crystal & symmetry & system & functional & theoretical band gap [eV] \\
\hline
Mo₂CrN₃ (molybdenum chromium nitride) & #36 & -1.2% biaxial strain in the (001) plane & LDA & 0.0 \\